Simulation summary

Compound; Symmetry; Theory; Remark; Result
Co3RhSi2; P-62m; r²SCAN; -; "density 8.04 g/cm³; energy above competing phases 58 meV/atom; cohesive energy 5.22 eV/atom; states at Fermi level 0.41 per eV per atom"
GdSbO3; P21/m; HSE06; -; computed least direct gap 3.67 eV
YRuBO5; P-1; r²SCAN; not an altermagnet, but too close in energy to one to be ranked; "spin polarisation of a current along its best direction 0.00 %; largest altermagnetic splitting 0.00 eV; mean altermagnetic splitting 0.000 eV"
Mn2IrAl (113) surface; P4/mmm; r²SCAN; -; work function 4.53 eV
Cr2GaGe; P4/nmm; r²SCAN; -; volume 15.3 Å³/atom
ScSBr; Pmmn; diffusion Monte Carlo on cohesion (with LDA's fixed nodes, against r²SCAN+rVV10); -; correction by diffusion Monte Carlo to the cohesive energy -0.21 eV per atom
Cs2HgSn (100) surface; I-4c2; r²SCAN; -; work function 1.67 eV
Cu3AlO6; P-3m1; r²SCAN; -; "density 5.26 g/cm³; energy above competing phases 153 meV/atom; cohesive energy 4.38 eV/atom"
WCu3; P21; r²SCAN; -; volume 12.8 Å³/atom
CoTi2O4; I4_1/a; r²SCAN+U; -; bulk modulus 175 GPa
WFe2Co9Ga4; P4/mmm; r²SCAN; -; bulk modulus 197 GPa
Li2(B2H7)(BH4); Pmn2_1; r²SCAN; -; formation energy -0.27 eV/atom